Computed values

Q: What does DFT-HSE06 give for NaCdPS₄ (I4̄)?
A: The theoretical electronic band gap is 4.05 eV.

Q: What does r2SCAN+rVV10 give for a sheet of InSnSe3 (P-31m) (1 layer)?
A: The theoretical direct gap E_g,dir is 1.434 eV.

Q: What does WC give for Zn substituting for Cu in RhCuSe4 (P2/m) (1 in 4) (remark: doubtful: it includes the strain energy of another functional's geometry)?
A: The substitutional energy is -0.53 eV.

Task: estimate the DFT (LDA) result for a neutral vacancy on the germanium sublattice in TiNi₆Ge (P4/mmm) (relative to the pure elements, supercell of 32 atoms) (remark: doubtful: it includes the strain energy of another functional's geometry).
Answer: defect formation enthalpy ΔH_f 3.31 eV

Task: estimate the GAM result for the (112̄0) surface of Zr₃C (R3̄m) (9.7-Å-thick slab).
Answer: WF 3.10 eV

Q: What does HISS give for the (112̄0) surface of TlGeSbBr₆ (P312) (14.3-Å-thick slab)?
A: The ionization potential (IP) is 6.92 eV.

Task: estimate the DFT-r2SCAN result for ordered Sb₃Te₀.₅Se₁.₅ (Pm).
Answer: volume 29.6 Å³ per atom

Q: What does r2SCAN+SOC give for a neutral N vacancy (site 1 of 2) in Zr3W3N4 (C2) (30-atom cell)?
A: The N(E) within ~0.4 eV of E_F is 0.408 states/eV per atom.